DFT results

Task: estimate the HISS result for a (11$\bar{2}$0)-oriented CoFe$_5$Mn$_2$ surface (P3m1) (4.9 Å film) (remark: doubtful: the cells may differ in a second way, such as a distortion that only some of them made, so their differences needn't come from the stated change).
Answer: magnetic moment per atom 2.87 Bohr magnetons per atom

Task: estimate the PBEsol result for a (1 1 0)-oriented FeRu$_2$Nb surface (P4/mmm) (8.8 Å film).
Answer: magnetic moment per atom 0.93 Bohr magnetons per atom

Task: estimate the HSE06 result for V$_3$Sc$_2$O$_8$ (C2/m).
Answer: magnetic moment per atom 0.38 Bohr magnetons per atom

Q: What does PBEsol give for a (1 0 0)-oriented cerium gallate surface (Pnma) (8.2 Å film)?
A: The magnetic moment per atom is 0.17 Bohr magnetons per atom.

Q: What does r²SCAN+rVV10 give for Co2CrS4 (P-42m) (remark: doubtful)?
A: The magnetic moment per atom is 0.51 Bohr magnetons per atom.

Task: estimate the r2SCAN result for U2SbN2 (I4/mmm).
Answer: magnetic moment per atom 0.60 Bohr magnetons per atom

Task: estimate the HSE06 result for a (1 1 0)-oriented V$_3$SrO$_8$ surface (C2/m) (4.7 Å film).
Answer: magnetic moment per atom 0.08 Bohr magnetons per atom

Task: estimate the r2SCAN result for VPd3 (P63/mmc).
Answer: magnetic moment per atom 0.32 Bohr magnetons per atom

Task: estimate the rVV10 result for CoTeMoO$_6$ (P2$_1$2$_1$2) (remark: not the ground state).
Answer: magnetic moment per atom 0.33 Bohr magnetons per atom

Q: What does r2SCAN give for a (1 0 0)-oriented Co$_4$ScSb$_2$ surface (P4$_2$/mnm) (10.9 Å film)?
A: The magnetic moment per atom is 0.95 Bohr magnetons per atom.

Q: What does r2SCAN give for Co8Cu (I4/mmm)?
A: The magnetic moment per atom is 1.62 Bohr magnetons per atom.

Task: estimate the HISS result for the (110) surface of Rb2NaCrF6 (Fm-3m) (5.9 Å film).
Answer: magnetic moment per atom 0.30 Bohr magnetons per atom

Task: estimate the PBEsol result for Fe8Ga (Immm).
Answer: magnetic moment per atom 1.77 Bohr magnetons per atom

Q: What does r2SCAN give for Co6BSn2 (Fm-3m)?
A: The magnetic moment per atom is 0.40 Bohr magnetons per atom.

Task: estimate the BEEF-vdW result for FeCo2Ga4 (I4/mmm) (remark: doubtful: the run may have ended in a false, metastable or unconverged electronic or spin state).
Answer: magnetic moment per atom 0.00 Bohr magnetons per atom

Q: What does PBEsol give for NiCo$_2$Ru (P$\bar{6}$m2)?
A: The magnetic moment per atom is 0.80 Bohr magnetons per atom.

Q: What does r²SCAN+rVV10 give for Mn$_3$P (Cmcm) (remark: not the ground state)?
A: The magnetic moment per atom is 2.17 Bohr magnetons per atom.

Task: estimate the PBEsol result for a (10$\bar{1}$0)-oriented AlMn$_2$O$_6$ surface (P$\bar{3}$1m) (8.1 Å film).
Answer: magnetic moment per atom 0.56 Bohr magnetons per atom

Task: estimate the PBEsol result for a (10-10) film of Ti3In (about 10 Å thick, with Bi for the outermost In).
Answer: magnetic moment per atom 0.15 Bohr magnetons per atom

Q: What does PBEsol give for BiMnCa$_2$O$_6$ (C2/m)?
A: The magnetic moment per atom is 0.27 Bohr magnetons per atom.

Task: estimate the v2-sregTM result for the (110) surface of TaCoAl2 (P4/mmm) (12.0 Å film).
Answer: magnetic moment per atom 0.14 Bohr magnetons per atom

Q: What does r2SCAN give for a (0001)-oriented Mn$_3$BaAs$_3$ surface (P6$_3$/m) (4.1 Å film)?
A: The magnetic moment per atom is 1.86 Bohr magnetons per atom.

Q: What does r2SCAN give for a (1 0 0)-oriented ScGdSi surface (I4/mmm) (8.3 Å film)?
A: The magnetic moment per atom is 2.71 Bohr magnetons per atom.

Q: What does PBEsol give for a (001) film of Ta2W (about 10 Å thick, with V for the outermost Ta)?
A: The magnetic moment per atom is 0.27 Bohr magnetons per atom.